DFT results

At the DFT (PBEsol) level, a tungsten-for-germanium substitution (W_{Ge}) in chalcopyrite ZnGeP2 (space group I-42d) (1/10 substitution) shows a substitution energy of 1.97 eV. According to DFT (PBEsol), a lead-for-tin substitution (Pb_{Sn}) in D019 Ti3Sn (1/6 substitution) has a substitution energy of 0.95 eV. At the DFT (PBEsol) level, a tin-for-aluminum substitution (Sn_{Al}) in NiAs-type AlAs (space group P63/mmc) (1/18 substitution) shows a substitution energy of 0.97 eV. At the GAM level, a rhodium-for-antimony substitution (Rh_{Sb}) in permingeatite (Cu3SbSe4) (1/4 substitution) (remark: doubtful: it includes the strain energy of another functional's geometry) shows a substitution energy of 0.64 eV.